Formula & Space group & System & Method & Remark & Result \\
\hline
Si & - & ($\mathrm{Au_{Si}}$ + $\mathrm{Sn_{Si}}$) complex, charge 0, spin 1/2, about Cs symmetry, nucleus: Si with 4 Si at 2.36 Å, 3.82 Å from the atom with the most spin, mean of 2 alike & r2SCAN on HSE06 geometries & the isotropic part lacks core polarization & Fermi-contact hyperfine coupling a for silicon-29 -24.5 MHz; anisotropic ²⁹Si hyperfine constant b (A∥ = a + 2b) -4.25 MHz \\
interstitial Cl in amorphous In-Ga-Zn-O with an In:Ga:Zn atomic ratio of 2:1:2 & - & site-averaged value & DFT-r2SCAN & a learned potential made the glass; not checked against measurements; a lower hop is often missed; one hop doesn't show how mobile it is & smallest single-hop migration energy barrier for Cl at charge -1 1.32 eV \\
(101) surface of α-cristobalite SiO$_{2}$ with 4.9 Q³ silanols per nm² & - & reaction O-SiH3* + HCOOH → O-SiH2(O2CH)* + H2 (co-reactant's ligand exchange; following O-H* + SiH3(NiPr2) → O-SiH3* + HNiPr2; the grafted Si is bonded to one O of the surface), slab area 1.63 nm² per cell & transition-state theory on r2SCAN+rVV10 & this method missed its lab check on barriers & log10(r/s⁻¹) per free site from the gas at 1 Torr and 100 °C -5.1; log10(r/s⁻¹) per free site from the gas at 1 Torr and 200 °C -4.1; log10(r/s⁻¹) per free site from the gas at 1 Torr and 300 °C -3.3; log10(r/s⁻¹) per free site from the gas at 1 Torr and 400 °C -2.8; log_10 k(100 °C) for barrier crossing by the adsorbed reactant (k in s⁻¹) -3.5; log_10 k(200 °C) for barrier crossing by the adsorbed reactant (k in s⁻¹) -0.4 \\
the gas-phase protolysis TaBr3I2 + HI → TaBr2I3 + HBr & - & - & CCSD(T)//ωB97X-D3(BJ) & the same calculation in ωB97M-V missed its lab check on transition metals' reaction enthalpies & enthalpy of reaction at 298 K 6.9 kJ/mol \\
surface-hydroxylated m-ZrO$_{2}$($\bar{1}$11) (4.5 OH_br/nm²) & - & C atom (bonded to 2 F and 2 C; one of 4 alike) of intact adsorbed octafluorocyclobutane, θ = 0.75 nm⁻² & HSE06 ΔSCF on r2SCAN+rVV10 geometries & not checked against measurements & core-level C 1s binding-energy shift (relative to C bonded to 2 F and 2 C in gaseous C4F8) -0.55 eV \\
vitreous La$_{2}$Si$_{2}$O$_{7}$ & - & reaction La-O + CH3OH → La-OCH3 + H-O of one molecule with one La-O bond, at the bond with the most stable TS found & r2SCAN+rVV10 & barely checked against measurements; a learned potential made the glass; probably about 0.2 eV too low, to judge by coupled cluster on molecules; the search is unsure in glasses with a metal; the molecule may have easier ways to react & transition-state energy above the molecule's lowest state beside the bond 0.43 eV \\
rutile SnO$_{2}$ & P4$_{2}$/mnm, #136 & ($\mathrm{Ta_{Sn}}$ + $\mathrm{V_{Sn}}$) complex, charge -2, spin 1/2, about C1 symmetry, nucleus: Sn with 6 O at 1.93 to 2.12 Å, 2.1 Å from the atom with the most spin & DD-PBE0 on HSE06 geometries & - & Voronoi atomic spin population ρ -0.005 electrons \\
a-Al$_{2}$O$_{3}$/β-Ga$_{2}$O$_{3}$($\bar{2}$01) & - & O atom (bonded to 4 Ga at 1.90 to 2.19 Å; 4.8 Å from the defect's centre; 3.5 Å into the β-Ga2O3 from the interface) at an O vacancy (charge +2; 3.1 Å into the β-Ga2O3 from the interface) in a stack & PBEsol ΔSCF on HSE06 geometries & atoms' shifts narrowly missed their lab check; one small model of the interface; the glass has partly ordered & O 1s binding-energy shift (ΔE$_{B}$) with respect to the average line in the β-Ga$_{2}$O$_{3}$ without the defect 0.55 eV; initial-state part of the O 1s shift (relative to the mean line inside the β-Ga2O3 without the defect) 0.70 eV; final-state (screening) part of the O 1s shift (relative to the mean line inside the β-Ga2O3 without the defect) -0.15 eV \\
AlN & - & $\mathrm{As_{Al}}$, M$_{tot}$ = 0 μ_B at q = 0, M$_{tot}$ = 1 μ_B at q = -1 & HISS & one charge is never the lowest (negative U) & ΔQ (0/-1) 3.54 amu^½ Å; largest single-atom relaxation between charge states 0 and -1 0.37 Å \\
IrAl & Pm$\bar{3}$m, #221 & vacancy-mediated Hf diffusion, Al-site substitutional–vacancy pair, vacancy also on the Al site & RPBE on r2SCAN geometries & the same calculation in r2SCAN missed its lab check & diffusion activation energy at constant vacancy concentration 3.07 eV \\
MgAl2O4 spinel & Fd-3m & Nb on Mg's site & DFT-HSE06 & - & shortest Nb–O separation, defect charge 0 2.00 Å; off-center displacement of Nb (charge state 0) 0.30 Å; shortest Nb–O separation, defect charge -2 1.99 Å; off-center displacement of Nb (charge state -2) 0.43 Å \\
Cu(acac) adsorbed on Al/Cu-terminated θ-CuAl2(101) & - & acac: acetylacetonate & rev-vdW-DF2 & some starts fell apart, so it may be short-lived & d$_{min}$(Cu–Al), adsorbate Cu to surface Al 2.35 Å; shortest copper-copper bond from adsorbate to surface 2.52 Å; d$_{min}$(O–Al), adsorbate O to surface Al 1.87 Å; longest carbon-carbon bond length in the adsorbate 1.49 Å; Cu-O bond length of the adsorbed species 2.05 Å; d$_{max}$(C-O) within the adsorbate 1.31 Å \\
substitutional Ga atom in the top layer of Ru(10$\bar{1}$1) & - & - & r2SCAN+rVV10 on rescaled rev-vdW-DF2 geometries & the same calculation in rev-vdW-DF2 missed its lab check on pure metals & ΔE for host + GaH$_{3}$(g) → host with Ga in place of one Ru + 3/2 H$_{2}$(g) + Ru(s) -3.28 eV; segregation energy relative to the equivalent site 4.4 Å below the surface (negative if this site is favored) -1.60 eV \\
bare (001) surface of monoclinic HfO$_{2}$ & - & O atom (in C5HF6O2; bonded to C, and to Hf of the surface) of reacted hexafluoroacetylacetone (enol) (split into C5HF6O2 (on Hf and O) and H (on O)), θ = 0.95 nm⁻² & HSE06 ΔSCF on r2SCAN+rVV10 geometries & its lab check passed, but had no case like this; the surface is metastable, as it has a lower form; other products may be lower & O 1s core ionization energy (relative to the vacuum level of the surface with no adsorbate, calibrated using one experimental peak) 536.93 eV; oxygen 1s core-electron binding energy shift (ΔCEBE) from the same level in the substrate 0.89 eV \\
H atom on Cp-precovered (3.0 nm⁻²) Al/Sc-terminated Al$_{3}$Sc(111) & - & cell cross-section 2.03 nm^2 & rev-vdW-DF2 & this method missed its lab check on clean surfaces; the surface itself rearranges; may include a further rebuilding of the surface; the clean surface's cell may differ in width & shift in adsorption energy vs. the clean surface (positive if weaker) 0.11 eV \\
hydroxylated (001) face of anatase-phase TiO$_{2}$ bearing 4.7 terminal OH groups per square nanometer & - & C atom (bonded to 3 H and N; 5.4 Å above the adsorbate-free surface's top heavy atom; one of 4 alike) of intact adsorbed HfCp(NMe2)3, θ = 0.78 nm⁻² & PBEsol ΔSCF on r2SCAN+rVV10 geometries & not checked against measurements; the real surface's full reconstruction is left out; at best metastable, as a reacted form is lower & C 1s core-level shift relative to C bonded to 3 H and one N in gas-phase CpHf(NMe2)3 0.45 eV \\